DFT results

orthorhombic Hf2ZrNbO8 [Amm2] (sheared by +3% between the [001] and [010] axes) was studied in r2SCAN (remark: doubtful), where its density of states N(E) averaged over approximately EF ± 0.4 eV equals 0.301 states/eV per atom.

orthorhombic FePtNi2 [Pmm2] was studied in PBEsol, where its density of states N(E) averaged over approximately EF ± 0.4 eV equals 0.918 states/eV per atom, its spin polarization ratio near the Fermi energy equals -52.89 % and its maximum local spin moment equals 3.006 μ_B.

ZrTa5C6 [P-3m1] was studied in PBEsol, where its density of states N(E) averaged over approximately EF ± 0.4 eV equals 0.304 states/eV per atom.

Within PBEsol, monoclinic Cu3NiSb3As5 [Pm] is found to have a density of states N(E) averaged over approximately EF ± 0.4 eV of 0.441 states/eV per atom.